Stillinger-Weber (force field) run on orthorhombic ordered Cd0.8Hg0.2S0.8Se0.2 (Imm2) (remark: without LO-TO splitting) finished: highest Γ-point phonon frequency = 379 cm^-1
HSE run on tetragonal intermetallic MoCu5 (P4/mmm) finished: electronic DOS in a window of about ±0.2 eV centered on the Fermi energy = 0.401 states/eV per atom
GGA-PBEsol run on BaLa2Co (P-3m1), (11-20) surface, 10.1 Å film finished: electronic DOS in a window of about ±0.2 eV centered on the Fermi energy = 1.327 states/eV per atom
MACE-MPA-0 (machine-learned potential) run on rhombohedral cobalt copper sulfide Co3CuS8 (R-3), Te_S defect (next to 3 Co and 1 S), 1 in 16 finished: ΔE_sub = 0.58 eV
GGA-PBEsol run on cubic intermetallic FeCo2Ga (Fm-3m), Re_Ga defect, 1 in 8 finished: electronic DOS in a window of about ±0.4 eV centered on the Fermi energy = 0.660 states/eV per atom, spin polarization P close to the Fermi level = -30.62 %, total magnetic moment per cell = 40.77 μ_B, highest spin magnetic moment among all atomic sites = 2.763 μ_B
r²SCAN run on tetragonal Ba2Au5SbAs2 (P-4m2) finished: E_f = -0.52 eV per atom
r²SCAN run on triclinic ordered Ba2Zn0.75Hg0.25O3 (P1) (remark: doubtful) finished: harmonic mean of the directional hole effective masses = 2.152 m_0
PET-MAD-S 1.6 (machine-learned potential) run on orthorhombic lanthanum gold sulfide LaAuS2 (001) (Pmma), 11.5 Å film finished: surface energy per unit area = 0.32 J/m^2
r²SCAN run on rhombohedral ordered In0.8Al0.2As0.6Sb0.4 (R3m), Se_Sb defect (next to 4 In), 1 in 8 finished: electronic DOS in a window of about ±0.4 eV centered on the Fermi energy = 0.121 states/eV per atom
r²SCAN run on orthorhombic NiTeO4 (Imma), V_O^0 defect (next to 1 Ni and 2 Te), 24-atom cell (remark: not the ground state) finished: total magnetic moment per cell = 8 μ_B, highest spin magnetic moment among all atomic sites = 1.653 μ_B
r²SCAN run on tetragonal intermetallic Mg2Sc3Zr (P4/mmm) finished: atomic volume = 23.7 Å³/atom
DD-r2SCANH run on M'-YTaO4, Na_Y defect, 1 in 4 finished: calculated gap between the highest occupied and lowest unoccupied levels = 0.000 eV, total magnetic moment per cell = 2 μ_B, highest spin magnetic moment among all atomic sites = 0.511 μ_B
GGA-PBEsol run on monoclinic intermetallic Mn3Fe4 (110) (C2/m), 7.6 Å film finished: electronic DOS in a window of about ±0.2 eV centered on the Fermi energy = 1.463 states/eV per atom, spin polarization P close to the Fermi level = 27.37 %, highest spin magnetic moment among all atomic sites = 2.410 μ_B
SOGGA run on Ti3Nb2Ru5 (P4/mmm), (110) surface, 8.7 Å film finished: calculated bandgap = 0.00 eV
HSE run on CoCuSn4 (P4/mmm), (101) surface, 14.4 Å film finished: calculated bandgap = 0.00 eV
r²SCAN run on orthorhombic intermetallic Sr2AgZn (Amm2) finished: unit-cell edge length a = 4.580 angstrom, lattice parameter b = 4.618 angstrom, lattice parameter c = 11.97 angstrom, volumetric mass density = 4.571 g/cm³, average nearest-neighbor distance = 3.035 angstrom, shortest interatomic contact = 2.717 angstrom
BEEF-vdW run on Co2Te2ClBr (Pmm2), neutral Te vacancy (site 2 of 2), 24-atom cell (remark: doubtful) finished: electronic DOS in a window of about ±0.4 eV centered on the Fermi energy = 0.649 states/eV per atom
GGA-PBEsol run on GaGe2Bi (I-42d), (110) surface, 6.4 Å film finished: WF = 4.40 eV
GGA-PBEsol run on trigonal silver fulminate (AgNCO), Sb_C defect, 1 in 6 finished: ΔE_sub = 0.81 eV
HSE run on rhombohedral ordered Hf0.5Ti0.5N (R-3m), V_Hf^0 defect, 28-atom cell finished: electronic DOS in a window of about ±0.4 eV centered on the Fermi energy = 0.212 states/eV per atom
r²SCAN run on Sr2MgAu4In3 (C222), Cd substituting for Au (site 1 of 3), 1 in 12 finished: electronic DOS in a window of about ±0.4 eV centered on the Fermi energy = 0.461 states/eV per atom
BEEF-vdW run on orthorhombic manganese oxide MnO2 (Pnnm), V_O^0 defect, 24-atom cell finished: electronic DOS in a window of about ±0.4 eV centered on the Fermi energy = 0.274 states/eV per atom, spin polarization P close to the Fermi level = -1.64 %, total magnetic moment per cell = 0.171 μ_B, highest spin magnetic moment among all atomic sites = 3.103 μ_B
r²SCAN run on Au3Ag2In (P-6m2), (11-20) surface, 8.9 Å film finished: electronic DOS in a window of about ±0.2 eV centered on the Fermi energy = 0.322 states/eV per atom
r²SCAN run on tetragonal silver mercury bromide Ag2HgBr4 (I-42m), V_Ag^0 defect, 35-atom cell, from the pure elements finished: formation enthalpy = 1.22 eV
r2SCAN-L run on SrIr2SnSb (P4/nmm) (remark: doubtful: it includes the strain energy of another functional's geometry) finished: E_f = -0.54 eV per atom
HSE run on monoclinic Ag2HgGeSe3Te (010) (Cm), 4.2 Å film finished: calculated bandgap = 2.48 eV
HISS run on monoclinic zinc tungsten oxide ZnWO4 (P2_1/c) finished: calculated bandgap = 2.59 eV
r²SCAN run on trigonal magnesium lead tin sulfide MgPbSnS3 (11-20) (P3m1), 7.9 Å film finished: CBM depth below vacuum = 3.20 eV
r²SCAN run on hexagonal tantalum niobium aluminum boride TaNb2AlB8 (P6/mmm), vanadium substitutional on tantalum, 1 in 4 finished: unit-cell edge length a = 3.044 angstrom, lattice parameter c = 13.44 angstrom, mean dopant–neighbour distance over the 12 closest atoms = 2.387 angstrom, ΔV_atom/V_atom = -0.855 %
r²SCAN run on trigonal intermetallic Sc3Ni8In (P3m1), V_Sc^0 defect (next to 12 Ni and 4 Sc), 36-atom cell, from the pure elements finished: formation enthalpy = 2.60 eV
r²SCAN run on rhombohedral cadmium tin selenide CdSn3Se4 (10-10) (R-3m), 6.0 Å film finished: VBM depth below vacuum = 4.81 eV
LDA run on α2-Ti3Al (10-10), 14.8 Å film (remark: doubtful: it includes the strain energy of another functional's geometry) finished: surface energy per unit area = 2.33 J/m^2